First-principles data

Within PBEsol+SOC, cubic BaZrO3 (space group Pm-3m) (remark: doubtful) is found to have a m$_h$* (harmonic average over directions) of 1.230 m0.
MgGeN$_2$ (space group R-3m) was studied in DFT (PBE) (remark: doubtful: the gap is so narrow that the bands may be inverted), where its m$_h$* (harmonic average over directions) equals 1.027 m0.
BaCaTi2O6 (space group Amm2) was studied in DFT (PBEsol), where its m$_h$* (harmonic average over directions) equals 1.221 m0.
Within DFT (PBEsol), ScAlO$_3$ (space group R32) (-0.75% biaxial strain in the (11-20) plane) (remark: doubtful) is found to have a m$_h$* (harmonic average over directions) of 1.785 m0.